With r2SCAN molecular dynamics, we obtain for the recoil ejection of AlF from the surface of clean Al(111) surface after addition of 4.8 F/nm² (AlF incl. shared ligands, outward surface-normal recoil of 5.486 eV (one trajectory), 8 Al-Al and 1 F-Al surface bonds, Al 4.36 Å below the top atom, 0.83 nm² cell, 0 K) a force pulling the AlF fragment back toward the surface at 12.57 fs of 2.61 eV/Å, a force pulling the AlF fragment back toward the surface at 25 fs of 3.29 eV/Å, a force pulling the AlF fragment back toward the surface at 38.59 fs of 2.20 eV/Å, a force pulling the AlF fragment back toward the surface at 59.81 fs of 1.06 eV/Å, a force pulling the AlF fragment back toward the surface at 88.81 fs of 0.45 eV/Å and a force pulling the AlF fragment back toward the surface at 118.23 fs of 0.16 eV/Å.